* LiZn in R$\bar{3}$m: PET-OMat-S (machine-learned potential) energy difference ΔE with respect to the Fd$\bar{3}$m phase 107.9 meV/atom
* AuO2 in Fm-3m: r2SCAN (remark: doubtful) energy difference ΔE with respect to the Fd$\bar{3}$m phase 188.0 meV/atom
* LiIn in Pm$\bar{3}$m: LAK (remark: doubtful: it includes the strain energy of another functional's geometry) energy difference ΔE with respect to the Fd$\bar{3}$m phase 1.65 meV/atom
* 2H-tin(IV) sulfide in P$\bar{3}$m1: r2SCAN+D3(BJ) energy difference ΔE with respect to the Fd$\bar{3}$m phase -1.99 meV/atom